Computed values

Formula, System, Functional, Remark, Result
Rh(C2H4)2Cp adsorbed on Rh(211) precovered with 11.2 H per nm², 1.78 nm² cell, RPBE//rev-vdW-DF2, the same calculation in rev-vdW-DF2 missed its lab check on clean surfaces, formation energy (against Rh(C2H4)2Cp(g)) 0.72 eV; adsorption energy relative to that on the clean surface (positive = destabilized) 0.99 eV
CHOH adsorbed on ethylbenzene-precovered Mo(321) (1.2 PhEt/nm²), "1.67 nm² cell, PhEt: ethylbenzene", r2SCAN+rVV10//rev-vdW-DF2, the same calculation in rev-vdW-DF2 missed its lab check on clean surfaces, "formation energy E_f with respect to gaseous CH4, H2O and H2 0.95 eV"